Calculated properties

HISS predicts that an N dangling bond backed by three Ga, with the N replaced by S, near the Si3N4/polar GaN interfaces (1.1 Å deep in GaN, interface 2, N-face (000-1) GaN/Si3N4) (remark: one site in one model; shallow levels aren't counted) has a stable charge across the gap of GaN of 0.00 e.